DFT results

With HISS, we obtain for the (100) surface of Mg5LaY2 in I4/mmm (10.6 Å film) a theoretical band gap of 0.00 eV.

Calculations on ordered Mg$_{0.4}$Cd$_{0.6}$S$_{0.4}$Se$_{0.6}$(010) surface in Cm (6.3 Å thick layer) with r2SCAN meta-GGA yield a theoretical band gap of 2.55 eV.

Calculations on BaAg$_{2}$HfSe$_{4}$ in I222 with HSE06 hybrid DFT yield a theoretical band gap of 1.65 eV.

Calculations on OsBiSe(001) surface in P2$_{1}$/c (12.0 Å thick layer) with HISS (remark: doubtful: the run may have ended in a false, metastable or unconverged electronic or spin state) yield a theoretical band gap of 0.00 eV.

With HSE06 hybrid DFT, we obtain for ordered Hf$_{0.2}$Zr$_{0.8}$Zn in P4/mmm a theoretical band gap of 0.00 eV.

With HSE06 hybrid DFT, we obtain for gamma-germanium nitride in Fd-3m a theoretical band gap of 3.45 eV.

Calculations on RuC$_{2}$ in Pmmn with HSE06 hybrid DFT yield a theoretical band gap of 0.00 eV.

With HSE06 hybrid DFT, we obtain for Bi3AsSe2 in C2/c a theoretical band gap of 0.00 eV.

With BLYP, we obtain for Zr$_{2}$N$_{2}$O in C2/m a theoretical band gap of 1.78 eV.

With r2SCAN meta-GGA, we obtain for Sc$_{3}$RhIn$_{3}$Sn$_{2}$(10-10) surface in P-62m (6.3 Å thick layer) a theoretical band gap of 0.00 eV.

With HSE06 hybrid DFT, we obtain for the (100) surface of SrCuZn3 in Cmcm (6.0 Å film) a theoretical band gap of 0.00 eV.

Calculations on YInV$_{2}$O$_{8}$(100) surface in I-4m2 (3.5 Å thick layer) with DFT (PBEsol) yield a theoretical band gap of 2.19 eV.